Task: estimate the PBEsol ΔSCF on r²SCAN+rVV10 geometries result for a Br atom (bonded to Ir of the surface; one of 2 alike) of reacted Br2 (split into 2 × Br (on Ir)) on Ir(111) surface with a 1/4 ML (2×2) oxygen overlayer in fcc hollow sites (adsorption density 0.98 nm⁻²) (remark: not checked against measurements; other products may be lower).
Answer: core-level Br 3d5/2 binding-energy shift (relative to Br bonded to Br in gaseous Br2, after adding the adsorbate-free surface's work function) -4.23 eV

Task: estimate the r²SCAN+rVV10 result for SiMe2(NMe2)2 adsorbed on bare rutile TiO2(110) (molecular adsorption, coverage 0.87 nm⁻²) (remark: not checked against measurements; depends on the slab's thickness).
Answer: adsorption energy (negative if bound) -1.43 eV

Task: estimate the r2SCAN meta-GGA result for an N-terminated rock-salt TiN(111) barrier layer of 3 atomic planes between bcc Mo(110) leads (bottom-to-top order, commensurate at 10:9:10 surface unit cells, ≤0.9% strain, close-packed directions aligned) (remark: this method missed its lab check; an idealized interface).
Answer: work of adhesion (between the TiN and the upper Mo) 4.57 J/m²

Q: What does r²SCAN+rVV10 give for the reaction HF(g) → HF(surface, split or whole) on OH-bearing a-Ta2O5 + 3.1 HF(ads)/nm² in a rearranged geometry (simulation cell with a 1.27 nm² cross-section parallel to the surface) (remark: not checked against measurements; one patch of a glass that a learned potential made)?
A: The mean reaction energy (from zero up to this coverage) is -1.45 eV and the mean reaction energy (from 1.6 per nm² up to this coverage) is -1.45 eV.

Task: estimate the RPBE//rev-vdW-DF2 result for cyclo[C(CC)CCC(CH3)(O)CHCH] adsorbed on Ru(10-11) (remark: the same calculation in rev-vdW-DF2 missed its lab check).
Answer: formation energy (against CH4(g), H2O(g) and H2(g)) 12.68 eV

Task: estimate the DFT (PBEsol) result for Ni at the bcc Mo Σ5 (310)[001] symmetric tilt GB (one impurity atom per 0.78 nm²) (remark: the same calculation in r2SCAN missed its lab check).
Answer: segregation energy from a substitutional site in bulk Mo (negative if bound) (most stable site) -0.72 eV

Task: estimate the r²SCAN ΔSCF on r²SCAN+rVV10 geometries result for a Cl atom (bonded to Mo) of intact adsorbed MoCl5 on bare RuAl(110) surface (adsorption density 1.00 nm⁻²) (remark: its lab check passed, but had no case like this; at best metastable, as a reacted form is lower; a charge-transfer final state, so the main line may lie higher).
Answer: core-level Cl 2p3/2 binding energy (from the Fermi level, calibrated to one measured line) 196.96 eV

Q: What does rev-vdW-DF2 give for a substitutional Ru atom in the top layer of Rh(100) (remark: this method missed its lab check on pure metals)?
A: The substitution energy (Ru taken from solid Ru, Rh returned to solid Rh) is 0.44 eV and the segregation energy (from the like site 3.7 Å deep, negative if this site is favored) is 0.38 eV.